Computed values

Calculations on Ba4CuPdSi6 (space group Fmm2) with GGA-PBEsol yield a formation enthalpy of -0.55 eV atom⁻¹.
With PET-OMAD-S (machine-learned potential), we obtain for Zr2MoGa2 (space group P4/mbm) a formation enthalpy of -0.48 eV atom⁻¹.
Calculations on Ca2As2O7 (space group P-1) with GGA-PBEsol yield a formation enthalpy of -2.15 eV atom⁻¹.
Calculations on Rb2VBr2I4 (space group I4/mmm) with WC (remark: doubtful: it includes the strain energy of another functional's geometry) yield a formation enthalpy of -1.17 eV atom⁻¹.
With r²SCAN, we obtain for Ba2Ag2ZrSe4S (space group Cm) (remark: doubtful: it includes the strain energy of another functional's geometry) a formation enthalpy of -1.49 eV atom⁻¹.
With HSE, we obtain for Mg2PbZnSe4 (space group Pm) a formation enthalpy of -0.95 eV atom⁻¹.
Calculations on WRhNi2 (space group I4/mmm) with HSE (remark: doubtful: it includes the strain energy of another functional's geometry) yield a formation enthalpy of -0.03 eV atom⁻¹.
With GGA-PBEsol, we obtain for Zn5In2S8 (space group I-4m2) a formation enthalpy of -0.72 eV atom⁻¹.